First-principles data

1. MoNi$_{2}$ (P6$_{3}$/mmc): PBEsol formation enthalpy -0.03 eV per atom
2. Pb$_{2}$SSe (Pmn2$_{1}$): PBEsol formation enthalpy -0.54 eV per atom
3. SnCu$_{4}$Pt$_{3}$ (C2/m): PET-OMat-S (machine-learned potential) formation enthalpy -0.20 eV per atom
4. Zn$_{2}$CdMgS$_{4}$ (I-42m): HSE06 formation enthalpy -1.03 eV per atom
5. As4Te3 (R-3m): PBEsol formation enthalpy 0.01 eV per atom
6. PtNi3Ge2 (P-6m2): vdW-DF (remark: doubtful: it includes the strain energy of another functional's geometry) formation enthalpy -0.02 eV per atom
7. AgNb$_{2}$ (P4/nmm): optB86b-vdW (remark: doubtful: it includes the strain energy of another functional's geometry) formation enthalpy 0.12 eV per atom
8. Zn$_{3}$Pt$_{3}$Sc$_{2}$Zr (Amm2): PBEsol formation enthalpy -0.87 eV per atom
9. Cu$_{2}$CdO$_{3}$ (Cmmm): RPA@r²SCAN formation enthalpy -0.75 eV per atom
10. AuLaCa$_{2}$Te$_{4}$ (P2/m): PET-OMat-S (machine-learned potential) formation enthalpy -1.20 eV per atom
11. Ba$_{4}$N$_{4}$ClF (C2): SevenNet-l3i5 (machine-learned potential) formation enthalpy -1.39 eV per atom
12. PbNi$_{5}$Si (P4/mmm): SevenNet-l3i5 (machine-learned potential) formation enthalpy -0.12 eV per atom